DFT results

At the HISS level, Ni_{Si} in diamond cubic silicon (Fd3̄m) (spin state with total moment 1 μB for defect charge -1 and 2 μB for defect charge -2) (remark: the spin is unsure; such values missed their lab check) shows a structural relaxation energy of the q = -1 state from the atomic positions of the q = -2 state of 0.12 eV, a Huang–Rhys factor in charge state -1, starting from the geometry of charge state -2 of 5.5, an effective phonon energy at charge -1, -1/-2 configuration coordinate of 22 meV, a structural relaxation energy of the q = -2 state from the atomic positions of the q = -1 state of 0.15 eV, a Huang–Rhys factor in charge state -2, starting from the geometry of charge state -1 of 7.5 and an effective phonon energy at charge -2, -1/-2 configuration coordinate of 19 meV.
At the DD-r²SCAN level, C on O's site in monoclinic HfO2 (P21/c) (on the O site with 4 Hf neighbours at a mean 2.20 Å, net spin 0 μB at charge 0 and 1 μB at charge -1) (remark: one charge is never the lowest (negative U); a lower electronic state was found; such values missed their lab check) shows a structural relaxation energy of the q = 0 state from the atomic positions of the q = -1 state of 2.01 eV.